{"formula": "Ti2TaNbC3", "sg": "R3m", "case": "neutral Ti-on-Ta antisite, 28-atom cell, from the pure elements", "xc": "mBEEF", "remark": "doubtful: it includes the strain energy of another functional's geometry", "E_f [eV]": -0.61}
{"formula": "Fe3Co5", "sg": "No. 166", "case": "neutral Fe-site vacancy (V_Fe) (site 2 of 2), 32-site supercell, μ_Fe at the Fe-rich limit", "xc": "r2SCAN+rVV10", "E_f [eV]": 2.22}
{"formula": "Hf3NbV8", "sg": "No. 8", "case": "neutral H interstitial (H_i), 36-atom supercell, referenced to the pure elements", "xc": "r²SCAN", "remark": "doubtful: the cells may differ in a second way, such as a distortion that only some of them made, so their differences needn't come from the stated change", "E_f [eV]": -1.05}
{"formula": "ordered Mg0.25Cd0.25Hg0.5Se", "sg": "No. 156", "case": "neutral O interstitial (O_i), 32-atom supercell, referenced to the pure elements", "xc": "MS1", "remark": "doubtful: it includes the strain energy of another functional's geometry", "E_f [eV]": -0.94}
{"formula": "Ti3Cr2Si3", "sg": "P63/mcm", "case": "neutral Si vacancy, 32-atom cell, from the pure elements", "xc": "WC", "remark": "doubtful: it includes the strain energy of another functional's geometry", "E_f [eV]": 3.60}
{"formula": "CaY2AlO", "sg": "No. 123", "case": "neutral Ca-site vacancy (V_Ca), 30-atom supercell, referenced to the pure elements", "xc": "optPBE-vdW", "remark": "doubtful: it includes the strain energy of another functional's geometry", "E_f [eV]": 0.70}
{"formula": "Ga3Al4P2As5", "sg": "No. 119", "case": "neutral P-on-Ga antisite (P_Ga) (next to 2 As and 2 P), 28-atom supercell, referenced to the pure elements", "xc": "r²SCAN", "E_f [eV]": 2.86}
{"formula": "Ba4ZnAl", "sg": "No. 123", "case": "neutral Ar interstitial (Ar_i), 24-atom supercell, referenced to the pure elements", "xc": "r²SCAN", "E_f [eV]": 1.39}